DFT-PBEsol run on orthorhombic ScZr₄Ga [Cmmm, No. 65] finished: formation energy = -0.21 eV per atom
DFT-PBEsol run on orthorhombic Y₂Rh₄GaB₃C₂ [Amm2, No. 38] finished: formation energy = -0.46 eV per atom
MS0 run on MgCd5Pt4Au2 [I4/mmm] finished: formation energy = -0.35 eV per atom
DFT-PBEsol run on orthorhombic Cs₂CaSe₂ [Ibam, No. 72] finished: formation energy = -1.43 eV per atom
RPA@PBEsol run on NbCo2Sn [Fm-3m] (remark: doubtful: it includes the strain energy of another functional's geometry) finished: formation energy = -0.17 eV per atom
DFT-PBEsol run on tetragonal ZrTiSn [P4/nmm, No. 129] finished: formation energy = -0.51 eV per atom
MACE-MPA-0+D3(BJ) (machine-learned potential) run on orthorhombic Sn₃ZnO₄ [Amm2, No. 38] finished: formation energy = -1.38 eV per atom
MACE-MPA-0+D3(BJ) (machine-learned potential) run on cubic Ba₂GaTaO₆ [Fm-3m, No. 225] finished: formation energy = -2.96 eV per atom
MS1 run on trigonal HfMoGaC [P-3m1, No. 164] (remark: doubtful: it includes the strain energy of another functional's geometry) finished: formation energy = -0.44 eV per atom
TM run on rhombohedral YAlO₃ [R-3, No. 148] finished: formation energy = -3.29 eV per atom [expt.: YAlO3 (perovskite, Pnma): formation enthalpy -1813.4 kJ/mol (298 K)]
r2SCAN+rVV10 run on Rb2ZnGeSe4 [I-42m] finished: formation energy = -0.97 eV per atom
r2SCAN+D3(BJ)-ATM run on MgZn4HgO6 [C2] finished: formation energy = -1.52 eV per atom
revTPSS run on monoclinic Ga₂B₂AsPSb₂ [C2, No. 5] (remark: doubtful: it includes the strain energy of another functional's geometry) finished: formation energy = 0.09 eV per atom
optB88-vdW run on Ca2Y4PtAu5 [I4/mmm] (remark: doubtful: it includes the strain energy of another functional's geometry) finished: formation energy = -1.00 eV per atom
DFT (r2SCAN) run on orthorhombic CoCuIn₂ [Imm2, No. 44] (remark: doubtful) finished: formation energy = 0.16 eV per atom
BEEF-vdW run on tetragonal MnFeTe₂ [P-4m2, No. 115] finished: formation energy = -0.07 eV per atom